DFT results

α-cristobalite SiO2(101) with a single-silanol surface concentration of 4.9 × 10¹⁴ cm⁻², reaction O-In(NMe2)2* + NH3 → O-In(NH2)(NMe2)* + HNMe2 (co-reactant's ligand exchange; following O-H* + In(NMe2)3 → O-In(NMe2)2* + HNMe2; the grafted In is bonded to one O and one OH of the surface), 1.63 nm² cell by r2SCAN+rVV10 (remark: the starting surface has a lower form) → newly formed In–N bond distance in the final state 2.06 Å, newly formed H–O bond distance in the final state 1.01 Å
HfF3-NHHf(OH)3 + H3PO4 reaction in water (Hf–N cleavage, cluster model of an oxidized Hf nitride surface), 3 further explicit waters, etchant at 1 mol/L, a path on which the metal first binds the new group by r2SCAN-D4/SMD//B3LYP-D4 (remark: this method missed its lab check; the change with temperature is unreliable; the metal has fewer neighbors than in many solids, so may react far more easily than its film; the metal may hold too few waters; ωB97M-V's barriers on metals are below measured ones; forms with a further bridge, which can be much lower, were left out) → common logarithm of the transition-state theory (TST) rate per bond per second in 1 molar etchant at 80 °C 3.9, common logarithm of the transition-state theory (TST) rate per bond per second in 1 molar etchant at 160 °C 5.6
amorphous indium gallium zinc oxide with an atomic ratio of In:Ga:Zn = 10:1:1, O atom (bonded to 4 In; 3.35 Å from the defect) at an O vacancy (charge +2; the missing O was bonded to 4 In; nearest metals In at 2.1 Å, In at 2.2 Å, In at 2.5 Å, In at 2.7 Å and In at 3.0 Å) by HSE06 on r2SCAN geometries (remark: such values missed their lab check; a learned potential made the glass; includes a lasting rearrangement of the glass) → C_Q(¹⁷O) 2.06 MHz
4H-SiC (space group P63mc), F on C's site next to Si on C's site, in its lowest form at each charge by hybrid DFT (HSE06) (remark: not checked against measurements) → algebraically smallest eigenvalue of Pij, the elastic dipole tensor, in the 0 charge state (positive if the crystal expands) 8.7 eV, median of the three elastic dipole tensor eigenvalues for the defect with charge 0 (positive when the crystal tends to expand) 31.3 eV, maximum eigenvalue of the elastic dipole tensor Pij for q = 0 (positive = expansive) 47.6 eV
Ir(111), with a quarter layer of O in fcc hollows (2×2), Br atom (bonded to 3 Ir of the surface; Br-surface Ir 2.54 to 2.80 Å) of reacted SiBr4 (split into Br2Si (on Ir and O) and 2 × Br (on Ir)), coverage 0.98 per nm² by RPBE ΔSCF on r2SCAN+rVV10 geometries (remark: its lab check passed, but had no case like this; other products may be lower) → Br 3d5/2 core-level binding energy (CLBE, Fermi-level reference, aligned to one measured peak) 68.63 eV
α-Al2O3, substitutional arsenic on the aluminum site, net spin 0 μB at charge -2 and 1 μB at charge -3 by DD-r2SCAN (remark: one charge is never the lowest (negative U); the carrier changes its orbital on the way; from an extrapolated curve; such barriers missed their lab check, and real ones can be far lower) → classical barrier to electron trapping by the defect in charge state -2, from configuration-coordinate curves 0.07 eV
O interstitial (O_i) near the interface, o-HfO2(100) on a-SiO2, 0.1 Å into the orthorhombic HfO2 from interface 1, bonded to 4 Hf at charge +1, bonded to 3 Hf at charge -2, Fermi level at the VBM of orthorhombic HfO2, against O2 molecules by DFT (r2SCAN) (remark: one site in one model; its depth differs with its charge; not checked against measurements) → formation energy for a defect charge of -1 3.32 eV, formation energy for a defect charge of -2 4.53 eV
the first transition state in the aqueous cleavage of the Si-N bond of Si(CH3)3-NHSiH3 (a cluster model of SiCN) by OH⁻ with N(CH3)4⁺, 3 further explicit waters, etchant at 1 mol/L, its parts already together, associative path; at this point: Si-O forms by ωB97M-V/SMD//B3LYP-D4 → Wiberg bond index (WBI) for the Si-N bond to the departing group 0.59, intrinsic atomic orbital (IAO) charge on the Si center 1.45 e, intrinsic atomic orbital (IAO) charge of the departing nitrogen -1.15 e, Wiberg index for the partially formed Si-O bond 0.26